When the reaction Ru(chd)(CO)3* → Ru(CO)3* + chd* on Ru(10-15) precovered with 5.9 O per nm² (1.69 nm² cell, chd: 1,3-cyclohexadiene) is calculated with harmonic transition-state theory on RPBE//rev-vdW-DF2 (remark: the barrier may be far too high, as the path may not begin at the reactant's lowest pose; the layer rearranges into a higher form than its reference, and a lower one may exist; the search may have missed a lower arrangement of the layer; DFT didn't follow the whole path; may be too fast, as any rise to the separated fragments isn't counted), the log10 of the reaction probability per collision from the gas (300 °C, if the layer doesn't block it) is -19.2. When a surface O atom (bonded to H and Zn, and to Zn of the adsorbate; donating an H bond to O; 0.7 Å above the adsorbate-free surface's top heavy atom) beside the adsorbed product of the step O-ZnMe* + H2O → O-Zn(OH)* + CH4 (earlier: ZnMe2 binds at O-H and loses Me as CH4) on hydroxylated wurtzite ZnO(0001), with 5.6 bridging OH per nm² (coverage 0.92 per nm²) is calculated with r²SCAN ΔSCF on r²SCAN+rVV10 geometries (remark: its lab check passed, but had no case like this; the slab has an unscreened polarization field; the slab's own field lowers the top's lines by roughly 0.2 eV against the substrate's; the product may have lower forms), the core-level O 1s binding energy (from the vacuum level of the adsorbate-free surface, calibrated to one measured line) is 534.58 eV, the core-level O 1s binding-energy shift (relative to the substrate's own line) is 1.30 eV and the initial-state part of the O 1s shift (relative to the substrate's own line) is 0.21 eV. We ran HSE06 on r²SCAN geometries on ordered Se-for-As substitution (1 per 8 As sites) in gallium monoarsenide (No. 216) (neutral Ga8As7Se cell of symmetry F-43m, in tension along [111], other stresses relaxed) (remark: not checked against measurements; a rough estimate, from a coarse k-mesh; earlier instabilities weren't tested) and found that its ideal tensile strength (estimated at r2SCAN's peak strain) is 9.87 GPa. When the band of the Si-N stretch of NH2 bonded to Si (3 modes per cell) at the reacting site before the step N-H* + Ru(EtCp)(dmpd) → N-Ru(EtCp)* + Hdmpd (dmpd = 2,4-dimethylpentadienyl) on (0001)-oriented β-Si3N4 with 6.0 NH2 and 6.0 NH surface species per nm² (1.5 nm² cell) is calculated with r²SCAN+rVV10 (remark: such values missed their lab check in r2SCAN+rVV10), the harmonic wavenumber (intensity-weighted mean) is 836 cm-1 and the harmonic wavenumber with D in place of H is 795 cm-1. We ran GGA-PBEsol on the band of the Mo-O stretch of O bonded to Hf and Mo (one mode per cell) at the reacting site after the step O-MoO2Cl* + H2O → O-MoO2(OH)* + HCl (earlier: MoO2Cl2 binds at O-H and loses Cl as HCl) on hydroxylated m-HfO2(-111) with 2.3 terminal and 2.3 bridging OH groups per nm² (1.3 nm² cell) (remark: not checked against measurements; the product may have lower forms) and found that its infrared intensity (per cell, field normal to the surface) is 24 km/mol. When the band of the antisymmetric deformation of CH3 bonded to Si (6 modes per cell) at the reacting site before the step SiMe3* → SiMe2* + Me* (earlier: SiMe3(NMe2) dissociates at its bond to NMe2) on bare Ir(111) (1.0 nm² cell) is calculated with rev-vdW-DF2 (remark: such values missed their lab check in r2SCAN+rVV10), the harmonic wavenumber (intensity-weighted mean) is 1392 cm-1. When cleavage of Si-O in Si(C6H5)(OH)2-OSiH3 by the HF/H3O⁺ pair in water, Si(C6H5)(OH)2-OSiH3 being a cluster model of either a low-k film or a silane monolayer (3 further explicit waters, etchant at 1 mol/L, its parts already together, associative path) is calculated with ωB97M-V/C-PCM//B3LYP-D4 (remark: this method missed its lab check), the Gibbs energy of the third intermediate relative to the separated reactants (adduct, 25 °C) is 37.6 kJ/mol and the Gibbs energy of the product complex relative to the separated reactants (25 °C) is 6.6 kJ/mol. When a surface O atom (bonded to H and 2 La, and to Zr of the adsorbate; 0.1 Å above the adsorbate-free surface's top heavy atom) beside the adsorbed product of the step O-H* + Zr(NMe2)4 → O-Zr(NMe2)3* + HNMe2 on hydroxylated hexagonal La2O3(0001) surface at a coverage of 10.0 OH nm⁻² (coverage 0.83 per nm²) is calculated with HSE06 ΔSCF on r²SCAN+rVV10 geometries (remark: its lab check passed, but had no case like this; one of several forms of this termination; the surface is metastable, as it has a lower form; the product may have lower forms; a little less sure, as it converged slowly), the core-level O 1s binding energy (from the vacuum level of the adsorbate-free surface, calibrated to one measured line) is 534.73 eV. When the reaction Ta(CH3O)5(NH2)* → Ta(CH3O)5* + NH2* on N-terminated ε-TaN(10-11) is calculated with optB88-vdW//rev-vdW-DF2 (remark: the same calculation in rev-vdW-DF2 missed its lab check), the activation barrier from the adsorbed reactant is 0.29 eV. We ran r²SCAN on HSE06 geometries on Ag on Si's site next to interstitial H in diamond cubic Si (Fd-3m) (charge 0, spin 1, about C3v symmetry, nucleus: Si with 4 Si at 2.33 to 2.36 Å, 2.33 Å from the atom with the most spin, mean of 6 alike) (remark: not fully relaxed; the isotropic part lacks core polarization) and found that its isotropic ²⁹Si hyperfine coupling a is -3.21 MHz and its axial ²⁹Si hyperfine coupling b (A∥ = a + 2b) is -1.54 MHz. When the germanium–gallium complex (Ge_Al–Ga_Al) in alpha-aluminum(III) oxide (charge +1, atom: Ga with 6 O at 1.87 to 2.10 Å, part of the defect) is calculated with PBEsol ΔSCF on r²SCAN geometries (remark: such values missed their lab check, which had only other elements), the core-level Ga 2p binding-energy shift (relative to Ga on Al's site at charge 0) is 0.57 eV. We ran RPBE//rev-vdW-DF2 on the reaction Ti(CH3)Cl3* + H* → Ti(CH3)Cl2* + HCl* on Al-terminated Al3Ti(110) precovered with 17.1 H per nm² (1.4 nm² cell) (remark: the barrier may be too high, as the path starts above the reactants' lowest state; the surface itself rearranges; the layer rearranges into a higher form than its reference, and a lower one may exist; the search may have missed a lower arrangement of the layer; a lower path, on which other bonds change too, may exist; it binds differently on the clean surface) and found that its energy of the transition state less that on the clean surface, both relative to the gas is 2.12 eV. When AlN in the flat-layer P6_3/mmc-type hexagonal structure (planarity imposed), cation sites 6.25% occupied by Hf and 2.08% vacant for charge neutrality (clamped to the wurtzite phase's (0001) plane at 0% biaxial strain, one quasi-random Al44Hf3N48 cell) is calculated with r²SCAN+rVV10, the effective coordination number of Al is 3.5, the mean bond length of Al is 1.827 Å, the effective coordination number of Hf is 4.4, the mean bond length of Hf is 2.012 Å, the effective coordination number of N is 3.4 and the mean bond length of N is 1.836 Å. We ran HSE on the vacancy–lithium complex (V_Mg–Li_Mg) in magnesium monoxide (charge -1, spin 1, about C2v symmetry, nucleus: Mg with 6 O at 2.02 to 2.20 Å, 2.2 Å from the atom with the most spin, mean of 2 alike) (remark: the isotropic part lacks core polarization) and found that its isotropic ²⁵Mg hyperfine coupling a is 2.29 MHz and its axial ²⁵Mg hyperfine coupling b (A∥ = a + 2b) is -0.52 MHz. When the reaction ZrI2* + 2 F* → Zr vacancy + ZrF2I2(g) at a top Zr atom (originally bonded to 6 F) on β-ZrF4(-111) (1.80 nm² cell) is calculated with RPBE//r²SCAN+rVV10 (remark: not checked against measurements), the desorption energy of the etch product is -0.42 eV. When the H abstraction step Rh(N,N′-dimethylacetamidinate)(CO)2* → Rh(CH3NC(CH3)NCH2)(CO)2* + H* on rhodium(111) at a CO precoverage of 7.6 nm⁻² (1.57 nm² cell, Me-amd: N,N'-dimethylacetamidinate) is calculated with rev-vdW-DF2, the C-H distance in the transition state (breaking bond) is 1.61 Å, the magnitude of the transition state's imaginary frequency (rigid slab) is 747 cm-1, the net Bader charge on the adsorbate in the transition state is 0.33 e and the zero-point correction to the forward barrier is -0.21 eV.